DFT results

Cu6CTe (P-6m2) by PET-OMat-S (machine-learned potential) => lowest optical phonon at the zone centre (negative if imaginary) -291.9 cm⁻¹
Y2AlBN4 (Cm), under 7.5 GPa pressure by r²SCAN => longest distance from Y to its first shell of neighbours 2.805 Å, change in volume -6.447 %